{"compound": "LaRbSiS4", "space_group": "Pnma", "method": "r2SCAN+rVV10", "electric field gradient (EFG) V_zz at rubidium nuclei [×10²¹ V/m²]": 3.08, "(V_xx − V_yy)/V_zz at the Rb site": 0.45, "absolute value of eQV_zz/h at the rubidium nucleus [MHz]": 9.93, "position of the highest-frequency peak in the rubidium NQR spectrum [MHz]": 5.13, "electric field gradient (EFG) V_zz at lanthanum nuclei [×10²¹ V/m²]": 8.73, "(V_xx − V_yy)/V_zz at the La site": 0.97}
{"compound": "Sr2Mg12Sn7 intermetallic", "space_group": "P-6", "method": "r2SCAN", "ΔE_f [eV per atom]": -0.4}
{"compound": "rubidium thallium nickel bromide RbTlNiBr6", "space_group": "P312", "method": "r2SCAN+U+rVV10", "absolute difference between majority- and minority-spin VBM energies [eV]": 0.13, "spin splitting between the conduction band edges [eV]": 0.04}
{"compound": "Mg8PdGa2 intermetallic", "space_group": "C2/m", "method": "r2SCAN", "mean Mg Bader volume [Å3]": 8.1, "mean Pd Bader volume [Å3]": 55.2, "mean Ga Bader volume [Å3]": 48.3}
{"compound": "lanthanum beryllium arsenide LaBe3As3", "space_group": "Pnma", "method": "r2SCAN", "5d-projected electron count per La site in the occupied bands": 1.8, "4f-projected electron count per La site in the occupied bands": 0.2, "mean energy of the filled lanthanum 4f states measured from the Fermi level [eV]": -1.97, "4s-projected electron count per As site in the occupied bands": 1.3, "mean energy of the filled arsenic 4s states measured from the Fermi level [eV]": -11.09, "4p-projected electron count per As site in the occupied bands": 3.6}
{"compound": "Ag2RbBr2Cl", "space_group": "P2_1/m", "method": "r2SCAN+rVV10", "m_e* (DOS) [m_0]": 0.46, "300 K effective density of conduction-band states N_C [per cm³]": 7.9e+18, "gap to the next-higher conduction band [eV]": 2.42, "m_h [m_0]": 4.9, "density-of-states mass m_d* for holes [m_0]": 7.2, "300 K effective density of valence-band states N_V [per cm³]": 4.9e+20}
{"compound": "rubidium nickel platinum sulfide Rb2NiPt2S4", "space_group": "Fmmm", "method": "r2SCAN+rVV10", "hull distance [meV per atom]": 4, "cohesive energy per atom [eV per atom]": 4.31, "ρ [g/cm3]": 5.82, "formation enthalpy with spin-orbit coupling [eV per atom]": -0.839}
{"compound": "C9H12INO3", "space_group": "P2_1", "method": "r2SCAN+rVV10", "volume [Å^3/atom]": 10}
{"compound": "silver plutonium oxide AgPuO3", "space_group": "Pnma", "method": "HSE06", "calculated band gap [eV]": 1.9}
{"compound": "La3Au2Ga4 intermetallic", "space_group": "C2/m", "method": "r2SCAN", "5d-projected electron count per La site in the occupied bands": 2.1, "mean energy of the filled lanthanum 5d states measured from the Fermi level [eV]": -2.64, "4f-projected electron count per La site in the occupied bands": 0.2, "mean energy of the filled lanthanum 4f states measured from the Fermi level [eV]": -1.88, "5d-projected electron count per Au site in the occupied bands": 9.5, "mean energy of the filled gold 5d states measured from the Fermi level [eV]": -5.13}
{"compound": "potassium dysprosium neptunium selenide K2Dy2NpSe6", "space_group": "C2/m", "method": "r2SCAN+rVV10", "ΔE_f [eV per atom]": -1.9}
{"compound": "sodium lead lanthanum bromide NaPbLaBr6", "space_group": "P-31c", "method": "HSE06", "calculated band gap [eV]": 4.2}
{"compound": "titanium rhodium arsenide TiRhAs", "space_group": "F-43m", "method": "r2SCAN shifted to the HSE06 gap", "n_∞": 3.99, "ε_inf": 15.9, "n at 589 nm": 5.02, "absorption threshold for vertical transitions at α = 1 μm⁻¹ [eV]": 2.37, "calculated absorption threshold measured from the band-gap energy [eV]": 0.74, "absorption threshold for vertical transitions at α = 10 μm⁻¹ [eV]": 2.43}
{"compound": "SrPdGeO5", "space_group": "C2/c", "method": "r2SCAN", "electron band mass [m_0]": 1.00}
{"compound": "Pd8Cu2Al", "space_group": "C2/m", "method": "r2SCAN", "real relative permittivity (n² − k²) at 633 nm": -10, "ε_2 at 633 nm": 20}
{"compound": "Zr5FeRh2", "space_group": "Pbam", "method": "r2SCAN", "Zr-4d N(E_F) per eV per Zr atom": 0.76, "Fe-3d N(E_F) per eV per Fe atom": 0.21, "Rh-4d N(E_F) per eV per Rh atom": 0.27}
{"compound": "SrPdGaSi2", "space_group": "I-4m2", "method": "r2SCAN", "electric field gradient (EFG) V_zz at strontium nuclei [×10²¹ V/m²]": 0.77, "(V_xx − V_yy)/V_zz at the Sr site": 0.00, "absolute value of eQV_zz/h at the strontium nucleus [MHz]": 5.69, "position of the highest-frequency peak in the strontium NQR spectrum [MHz]": 0.948, "electric field gradient (EFG) V_zz at palladium nuclei [×10²¹ V/m²]": -4.84, "(V_xx − V_yy)/V_zz at the Pd site": 0.00}
{"compound": "CaNi4Ga4 intermetallic", "space_group": "P4_2/nmc", "method": "r2SCAN", "CIE L*": 76, "CIELAB red-green coordinate a*": 1, "b*": 9, "C* (CIELAB color)": 9}
{"compound": "rubidium potassium fluoride Rb2KF3", "space_group": "Immm", "method": "r2SCAN", "energy separation between the two highest valence bands [eV]": 0.00}
{"compound": "manganese titanium sulfide Mn2TiS4", "space_group": "Imma", "method": "r2SCAN", "ΔE_f [eV per atom]": -1.2}
{"compound": "gadolinium zinc germanide GdZnGe", "space_group": "P6_3/mmc", "method": "r2SCAN", "Gd-5d N(E_F) per eV per Gd atom": 0.36, "Gd-4f N(E_F) per eV per Gd atom": 0.016, "Zn-3d N(E_F) per eV per Zn atom": 0.007, "Ge-4s N(E_F) per eV per Ge atom": 0.004, "Ge-4p N(E_F) per eV per Ge atom": 0.078}
{"compound": "Zr2Ni6Rh intermetallic", "space_group": "C2/m", "method": "r2SCAN", "m(Zr) [μ_B]": -0.04, "m(Rh) [μ_B]": 0.08}
{"compound": "V4GaSn intermetallic", "space_group": "P4/mmm", "method": "r2SCAN", "net magnetization [μB/atom]": 0.0}
{"compound": "TaS4I", "space_group": "C2/c", "method": "HSE06", "calculated band gap with SOC [eV]": 0.00}
{"compound": "radium manganese oxide Ra3Mn2O8", "space_group": "R-3m", "method": "r2SCAN+U", "ΔE to next VB (same spin) [eV]": 0.06}
{"compound": "SrY2Se4", "space_group": "Pnma", "method": "r2SCAN+rVV10 shifted to the HSE06 gap", "calculated absorption threshold measured from the band-gap energy [eV]": 0.72, "absorption threshold for vertical transitions at α = 10 μm⁻¹ [eV]": 3.55, "589 nm absorption coefficient due to k-conserving transitions [per μm]": 0.00, "maximum theoretical PV efficiency for a 0.5-micrometer-thick absorber (direct absorption only) [%]": 5.7}
{"compound": "Tl2TeSe4", "space_group": "C2/m", "method": "r2SCAN+rVV10", "mean Tl Bader volume [Å3]": 29.7, "mean Te Bader volume [Å3]": 30.7, "mean Se Bader volume [Å3]": 28.5}
{"compound": "TeSe2", "space_group": "P1", "method": "r2SCAN+rVV10", "hole mass 25° off [110] [m_0]": 0.40, "hole mass 4° off [011] [m_0]": 1.8, "hole mass 21° off [1−10] [m_0]": 2.0}
{"compound": "CaMgTe2O6", "space_group": "C2/c", "method": "r2SCAN", "Bader partial charge averaged over Ca sites [e]": 1.62, "Bader partial charge averaged over Mg sites [e]": 1.76, "Bader partial charge averaged over Te sites [e]": 2.33, "Bader partial charge averaged over O sites [e]": -1.34}
{"compound": "Zr11Co4Al9 intermetallic", "space_group": "Cmmm", "method": "r2SCAN", "average Co spin magnetic moment within the atomic sphere [μ_B]": 0.97}
{"compound": "TiNbPd2 intermetallic", "space_group": "P4/mmm", "method": "r2SCAN", "CIE L*": 81, "CIELAB red-green coordinate a*": 4, "b*": 8, "C* (CIELAB color)": 9}
{"compound": "Ca2Mg3Cu", "space_group": "P63/mmc", "method": "r2SCAN", "absorptive part of the interband relative permittivity at 3 eV": 4.4, "absorptive part of the interband relative permittivity at 5 eV": 2.8}